DFT results

We ran WC on the (010) surface of TaNb2C3 (Immm) (6.7 Å film) (remark: doubtful: it includes the strain energy of another functional's geometry) and found that its surface energy is 1.79 J/m². We ran GGA-PBEsol on a (100)-oriented surface of VCo$_{3}$ (I4/mmm, no. 139) (slab thickness = 6.9 Å) (remark: doubtful) and found that its density of states within about 0.2 eV of the Fermi level is 1.298 states/eV per atom, its spin polarisation near the Fermi level is -39.37 % and its largest spin moment on one atom is 1.552 μB. We ran PBE+D3(BJ) on a substitutional Sb impurity at the Nb site in NbMoS$_{4}$ (Pmma, no. 51) (1/4 substitution) and found that its density of states within about 0.4 eV of the Fermi level is 0.390 states/eV per atom. We ran MACE-MPA-0+D3(BJ) (machine-learned potential) on ordered GaTe$_{0.5}$Se$_{0.5}$ (Cm, no. 8) and found that its bulk modulus is 29 GPa.